Computed values

With HSE06 on r2SCAN geometries, we obtain for a Zn atom (bonded to 4 O; 3.55 Å from the defect) at an O vacancy holding two H (charge 0; as two H on metals; the missing O was bonded to 2 In and 2 Ga; nearest metals Ga at 1.7 Å, Ga at 2.2 Å, In at 2.4 Å, In at 2.4 Å and Zn at 3.6 Å) in amorphous In-Ga-Zn-O (In:Ga:Zn = 4:2:3) (remark: such values missed their lab check; a learned potential made the glass) a quadrupole coupling C_Q of ⁶⁷Zn of -24.8 MHz.
With LC-ωPBE-D3(BJ)/SMD//B3LYP-D4, we obtain for HF$_{2}$⁻-mediated Si–N bond breaking in the Si(NH$_{2}$)$_{3}$-NHSiH$_{3}$ cluster model of silicon nitride in water (3 extra explicit H2O, [etchant] = 1 M, associative pathway) (remark: this method missed its lab check; in ωB97M-V/SMD it lies below a neighboring minimum, so is no barrier from that side) a Gibbs energy of the second transition state relative to the separated reactants (H transfer, 25 °C) of 27.7 kJ/mol.
With CCSD(T)//ωB97X-D3(BJ), we obtain for the gas-phase dissociative electron attachment e⁻ + SiCl2(OMe2) → SiCl(OMe2) + Cl⁻ (remark: not checked against measurements) a thermochemical threshold energy at 0 K of 0.88 eV.
Calculations on fluorinated monoclinic ZrO2(-111), with 18.0 F per nm² with r2SCAN+rVV10 (remark: the surface is metastable, as it has a lower form; a thin slab's edges, which may be those of its other face) yield a valence band maximum relative to the vacuum level of -9.55 eV and a conduction band minimum relative to the vacuum level of -4.93 eV.
With r2SCAN, we obtain for Si (Fd-3m) (in biaxial tension in (110), equal strains in the plane, free along its normal) an in-plane normal stress (along [001], at the highest stress, positive in tension) of 19.2 GPa, an in-plane normal stress (perpendicular to [001] in the plane, at the highest stress, positive in tension) of 18.2 GPa, a shortest Si-Si distance (among the unstrained crystal's neighbours, at the highest stress) of 2.45 Å and a longest Si-Si distance (among the unstrained crystal's neighbours, at the highest stress) of 2.78 Å.
Calculations on a neutral Ge atom interacting with a neutral La atom in vacuum (ΔE = E$_{pair}$ − ΣE_atom, lowest electronic state identified) with scalar-relativistic LDA (remark: not checked against measurements) yield an interaction energy (1.3 Å apart) of 57.55 eV, an interaction energy (1.4 Å apart) of 37.64 eV, an interaction energy (1.5 Å apart) of 23.89 eV, an interaction energy (1.6 Å apart) of 14.53 eV, an interaction energy (1.8 Å apart) of 3.946 eV and an interaction energy (2 Å apart) of -0.791 eV.
With HSE06+D3(BJ), we obtain for a Mo vacancy near the interface of h-BN on monolayer MoS2 (3.1 Å into monolayer MoS$_{2}$ from interface 2, site bonded to 6 S) (remark: one site in one model; the carrier is trapped on other atoms nearby; not converged with the cell's size; a broken-symmetry spin state; this method missed its lab check) a vertical level above valence band of monolayer MoS2 (charge 0 to -1) of 0.99 eV, a relaxation energy after the vertical transition (charge 0 to -1) of 0.06 eV, a vertical level above valence band of monolayer MoS2 (charge -1 to 0) of 0.88 eV, a relaxation energy after the vertical transition (charge -1 to 0) of 0.05 eV and a mass-weighted displacement ΔQ between the charge states (0/-1) of 1.7 amu^½ Å.
Calculations on single Cs atom on freestanding pristine monolayer 1T-TiS$_{2}$ (transition-state structure for through-plane migration across the sheet) with r2SCAN+rVV10 yield a distance from the sheet's mid-plane of 0.20 Å, a Bader charge of Cs of 0.71 e, a Hirshfeld moment of Cs of 0.01 μB, a net spin moment of 1 μB, a shortest Cs-Ti distance of 2.78 Å and a shortest Cs-S distance of 2.83 Å.
With rev-vdW-DF2, we obtain for AlClI$_{3}$ adsorbed on the (110) facet of Al$_{3}$Ti with Al as the terminating layer (remark: this method missed its lab check; a bond is so stretched that an adsorbate may be little more than its pieces) a formation energy (against Al(s), HCl(g), HI(g) and H2(g)) of -5.97 eV.
Calculations on the gas-phase dissociative ionization e⁻ + Ta(NEt2) → Ta⁺ + NEt2 + 2 e⁻ with ωB97M-V//ωB97X-D3(BJ) (remark: not checked against measurements; an atom's spin-orbit lowering may be too small) yield a thermochemical threshold energy at 0 K of 11.07 eV.
Calculations on the reaction SiH4(g) → SiH3* + H* (dissociative adsorption; SiH3 goes to the C atom and H to the Si atom) at two bonded surface atoms (bare Si and bare C) on 4H-SiC(11-20), otherwise H-terminated (surface cell area 1.07 nm²) with transition-state theory on r2SCAN+rVV10 (remark: this method missed its lab check on barriers) yield a log10 of the rate of crossing the barrier in s⁻¹ (from the gas at 1 Torr, per free site, 1100 °C) of 3.0, a log10 of the rate of crossing the barrier in s⁻¹ (from the gas at 1 Torr, per free site, 1350 °C) of 3.0 and a log10 of the rate of crossing the barrier in s⁻¹ (from the gas at 1 Torr, per free site, 1600 °C) of 3.0.
With rev-vdW-DF2, we obtain for acac/Ru(10-15) (1.69 nm² cell, acac: acetylacetonate) a work function (0.6 per nm²) of 4.67 eV, a mean Bader charge per adsorbate (0.6 per nm²) of -0.77 e, a work function (1.2 per nm²) of 4.25 eV, a mean Bader charge per adsorbate (1.2 per nm²) of -0.74 e, a work function (1.8 per nm²) of 4.04 eV and a mean Bader charge per adsorbate (1.8 per nm²) of -0.79 e.
With ωB97X-D3(BJ), we obtain for the gas-phase reaction Al(CH3CH(CH3)O)(CH3)2 + SiH3NHSiH3 → Al(N(SiH3)2)(CH3)2 + CH3CH(CH3)OH (second reactant: a molecular model of an imide bridge; surface modeled: silicon nitride) a Al-N distance (new bond in the first product) of 1.80 Å, a Al-N Mayer bond order (new bond in the first product) of 1.03, a Hirshfeld charge on the Al in the first product of 0.61 e, a H-O distance (new bond in the second product) of 0.96 Å and a H-O Mayer bond order (new bond in the second product) of 0.98.
With r2SCAN on HSE06 geometries, we obtain for the $\mathrm{V_{N}}$-$\mathrm{As_{N}}$ complex in α-GaN (charge 0, spin 1/2, about Cs symmetry, nucleus: Ga with 3 N at 1.94 to 1.99 Å, with the most spin, mean of 2 alike) a quadrupole coupling eQVzz/h of ⁶⁹Ga of 26.5 MHz and a net spin on the atom (in its Voronoi cell) of 0.165 electrons.
Calculations on a cycloocta-1,5-diene adlayer on Rh(211) (1.07 nm² cell, cod: 1,5-cyclooctadiene) with rev-vdW-DF2 (remark: not checked against measurements) yield a mean adsorption energy per adsorbate (negative if bound) (0.9 per nm²) of -2.73 eV, a mean adsorption energy per adsorbate (negative if bound) (1.9 per nm²) of -2.51 eV and a mean adsorption energy per adsorbate (negative if bound) (2.8 per nm²) of -2.08 eV.
Calculations on a 2-atom Mo cluster on β-Si3N4(0001) with 6.0 Si-H and 6.0 NH per nm² (energetically lowest form found, including reactive binding to the surface) with PBEsol (remark: the same calculation in r2SCAN+rVV10 missed its lab check; it reacts with the surface, and a lower structure may well be missing) yield a binding energy per atom against isolated adatoms (positive if bound) of 2.55 eV, an energy per atom relative to the bulk metal of 3.20 eV and a binding energy per atom against free atoms (positive if bound) of 3.92 eV.